Q: What does HSE06+SOC give for Ca$_3$ZnON$_2$ (P4/mmm)?
A: The undoped electrical conductivity over relaxation time at 900 K is 0.0012 ×10¹⁸ per Ω m s.

Task: estimate the r²SCAN+SOC result for holes in ordered CaSe$_{0.5}$S$_{0.5}$ (R$\bar{3}$m).
Answer: peak thermoelectric power factor per relaxation time at 300 K 5.2 ×10¹⁰ W/(m K² s), peak thermoelectric power factor per relaxation time at 600 K 16 ×10¹⁰ W/(m K² s) and peak thermoelectric power factor per relaxation time at 900 K 32 ×10¹⁰ W/(m K² s)

Q: What does r2SCAN meta-GGA give for CuSiAsS (R3m)?
A: The centroid of the Cu-projected phonon DOS is 129 cm-1, the centroid of the Si-projected phonon DOS is 344 cm-1, the centroid of the As-projected phonon DOS is 183 cm-1 and the centroid of the S-projected phonon DOS is 289 cm-1.

Q: What does r2SCAN meta-GGA give for Gd2S3-type Y$_2$O$_3$ (Pnma) (calculated at 300 K)?
A: The κ$_L$ ∥ a (within one 100 nm grain) is 2.8 W/(m K), the lattice thermal conductivity along the b axis within a single 100 nm grain is 4.6 W/(m K) and the lattice thermal conductivity along the c axis within a single 100 nm grain is 1.6 W/(m K).

Task: estimate the r2SCAN meta-GGA result for Ba$_2$Zn$_2$As$_2$O (C2/m) (calculated at 300 K).
Answer: κ$_{ph}$ ∥ a 2.6 W/(m K), b-axis lattice thermal conductivity 3.0 W/(m K) and lattice thermal conductivity along the c axis 2.0 W/(m K)

Task: estimate the r2SCAN meta-GGA result for KV$_5$Se$_8$ (Cm) (calculated at 300 K).
Answer: median v$_g$ of heat-carrying phonons along the direction of lowest κ 1.5 km s⁻¹ and median lifetime of heat-carrying phonons along the direction of lowest thermal conductivity 13 ps

Task: estimate the r²SCAN+U and HSE06 result for Fe$_2$P$_2$O$_7$ (P2$_1$/c).
Answer: highest longitudinal-optic (LO) polar mode frequency 1217 cm-1

Q: What does r2SCAN meta-GGA give for elpasolite Rb$_2$NaErF$_6$ (remark: has imaginary modes)?
A: The ε$_s$ is 9.7.

Task: estimate the r2SCAN meta-GGA result for Li$_4$SrCaSi$_2$O$_8$ (Pbcm).
Answer: mean force-constant self-term for Li 90 N/m, mean force-constant self-term for Sr 116 N/m, mean force-constant self-term for Ca 142 N/m, mean force-constant self-term for Si 730 N/m and mean force-constant self-term for O 268 N/m

Task: estimate the r2SCAN meta-GGA result for CeBS$_3$ (Pna2$_1$) (calculated at 600 K).
Answer: lattice thermal conductivity κ$_L$ 0.78 W/(m K), isotopically pure κ$_{ph}$ 0.78 W/(m K), lattice contribution to the thermal conductivity with 100 nm grains 0.68 W/(m K), lattice heat diffusivity 0.42 mm²/s, C$_V$/V 1.87 MJ/(m³ K) and heat-capacity-weighted mean anharmonic linewidth relative to frequency (%) 5.9

Q: What does r2SCAN meta-GGA give for mullite-type Al$_5$O$_6$(BO$_3$)?
A: The root-mean-square displacement of aluminum atoms along a at 298 K is 0.056 Å, the r.m.s. amplitude of vibration of aluminum parallel to the b axis at 298 K is 0.063 Å, the r.m.s. amplitude of thermal vibration of Al along the c-axis at T = 298 K is 0.064 Å, the root-mean-square displacement of boron atoms along a at 298 K is 0.059 Å, the r.m.s. amplitude of vibration of boron parallel to the b axis at 298 K is 0.070 Å and the r.m.s. amplitude of thermal vibration of B along the c-axis at T = 298 K is 0.069 Å.

Q: What does r²SCAN+rVV10 give for BaMnSe$_2$ (P2$_1$/c)?
A: The centroid of the Ba-projected phonon DOS is 87 cm-1, the centroid of the Mn-projected phonon DOS is 160 cm-1 and the centroid of the Se-projected phonon DOS is 126 cm-1.